{"compound": "EtOH adsorbed on bare tetragonal W2N(001), of the β-Mo2N type", "system": "0.68 intact molecules per nm²", "method": "vdW-DF2", "remark": "the surface is metastable, as it has a lower form", "shortest adsorbate–surface O–W distance [angstrom]": 2.27}